Simulation summary

| Formula | System | Functional | Remark | Binding energy (positive if bound) relative to interstitial H 6.8 Å into the 4H-SiC (Fermi level at the VBM of 4H-SiC) [eV] | Binding energy (positive if bound) relative to interstitial H 6.8 Å into the 4H-SiC (Fermi level at mid-gap of 4H-SiC) [eV] | Binding energy (positive if bound) relative to interstitial H 6.8 Å into the 4H-SiC (Fermi level at the CBM of 4H-SiC) [eV] |
|---|---|---|---|---|---|---|
| a Si dangling bond (backed by two C and one N) with added H near the interface of nitrided SiO2 on 4H-SiC(11-20) | 0.7 Å into the 4H-SiC from interface 1 | HSE06 | one site in one model; a lower structure may be missing; this method missed its lab check | 0.91 | 3.87 | 2.39 |